DFT results

Formula & Symmetry & Case & observed & Method & Remark & Ionization energy [eV] \\
\hline
Ag5F4Br(100) surface & I4/m, No. 87 & 3.9-Å-thick slab & - & BEEF-vdW & - & 5.62 \\
Ca4PbTe5(100) surface & I4/mmm, No. 139 & 4.5-Å-thick slab & - & LDA & - & 4.97 \\
CaTiN2(100) surface & Pmmn, No. 59 & 5.4-Å-thick slab & - & PBEsol & - & 3.61 \\
K2PtH4(100) surface & P4_2/mnm, No. 136 & 13.9-Å-thick slab & - & MS2 & - & 4.67 \\
SrYCuSe3(001) surface & P2_1/m, No. 11 & 8.7-Å-thick slab & - & mTASK & - & 4.25 \\
SrLa2SnO6(001) surface & P2_1/c, No. 14 & 9.0-Å-thick slab & - & N12 & - & 4.87 \\
Cd2Zn3STe4(11-20) surface & R3m, No. 160 & 8.6-Å-thick slab & - & r2SCAN & - & 5.64 \\
cadmium silicon diphosphide(110) surface & I-42d, No. 122 & 18.0-Å-thick slab & - & HSE06 & - & 5.94 \\
Ga3P2As(010) surface & Cc, No. 9 & 5.8-Å-thick slab & - & r2SCAN & - & 5.55 \\
ScBiO3(100) surface & Pnma, No. 62 & 8.8-Å-thick slab & - & SOGGA & - & 5.46 \\
LiCrGe2O6 & C2/c & (010) surface, 8.5 Å film & - & r2SCAN & - & 5.46 \\
TiSn4S5Se5 & - & S_{Se} (q = 0) center (site 5 of 5) in a sheet, 30-atom simulation cell & - & PBEsol & doubtful: it relaxed to a cell whose proportions differ from the given one's by over 8% & 5.97 \\
ScAlN2 & P4/nmm & (101) surface, 11.5 Å film & - & optB88-vdW & - & 3.37 \\
VSe2 & - & I substituting for Se in a sheet, 12.5% I & - & HISS & doubtful & 6.23 \\
alpha-Rb2Te & Pnma & (010) surface, 11.0 Å film & Rb2Te (phase not stated): ionisation energy 3.7 eV (photoemission threshold) & HSE12s+SOC & - & 3.45 \\
Al6P5Sb(100) surface & C2, No. 5 & 11.8-Å-thick slab & - & r2SCAN+D3(BJ) & - & 5.50 \\
BeZn2Te3(100) surface & Imm2, No. 44 & 6.3-Å-thick slab & - & PBEsol+D3 & - & 5.34 \\
BaSn2O3(001) surface & Imma, No. 74 & 15.4-Å-thick slab & - & LDA & - & 4.56 \\
InP & P42/mnm & (001) surface, 6.2 Å film & InP (F-43m): ionisation energy 5.7 eV (sum of gap and electron affinity) & HISS & - & 5.69 \\
Sc3InGaN5(010) surface & Imm2, No. 44 & 4.5-Å-thick slab & - & HSE06 & - & 4.55 \\
InAlSe2 & C2/c & (001) surface, 7.4 Å film & - & HSE06 & - & 5.36 \\
La2NSeF(110) surface & C2/m, No. 12 & 11.4-Å-thick slab & - & HSE06 & - & 5.09 \\
In2F3(110) surface & C2/m, No. 12 & 8.2-Å-thick slab & - & MGGAC & - & 5.48 \\
Hf2PtS3Se3 & Cm, No. 8 & 2D sheet, number of layers: 1 & - & optB88-vdW & - & 5.89 \\
LaCuS2(100) surface & Pnma, No. 62 & 7.2-Å-thick slab & - & r2SCAN+SOC & - & 5.10 \\
monoclinic zirconium oxide(110) surface & - & 10.9-Å-thick slab & - & PBEsol & - & 5.91 \\
K2CdSiTe4 & - & slab model of the (100) surface, ≈13-Å-thick layer with the outermost Te substituted by S, indices in the ordered crystal's lattice basis & - & HSE06 & - & 5.68 \\
KGaPo2(101) surface & I4/mcm, No. 140 & 11.0-Å-thick slab & - & PBEsol & - & 4.42 \\
Ag2GeS2Te & Imm2 & (010) surface, 5.9 Å film & - & PBEsol+D3(BJ) & - & 5.05 \\
MgPbBr4 & P2/m & sheet, 1 layer & - & TASK & - & 7.13 \\
PdF4 & Cmce & sheet, 3 layers & - & HISS & - & 11.77 \\
RuSbAs(010) surface & P2_1/c, No. 14 & 16.1-Å-thick slab & - & HSE06 & - & 5.16 \\